[DFT (LDA)] trigonal As2Ge2Te5 (space group P-3m1, #164), P-3m1 order with 43% unlike pairs (remark: doubtful: it includes the strain energy of another functional's geometry): ΔE relative to the P-3m1 ordered structure (29% unlike pairs) = 4.383 meV/atom